Simulation summary

HSE06+D3 gives Au2SiS3 (Cmc21) (remark: without LO-TO splitting) a highest zone-center phonon frequency of 557 cm⁻¹.